Compound, Space group, System, Method, Remark, DOS near EF (about ±0.2 eV) [states/eV per atom]
La3IrPt2, C2/m, "(100)-oriented surface, slab thickness = 6.9 Å", r²SCAN, doubtful, 0.605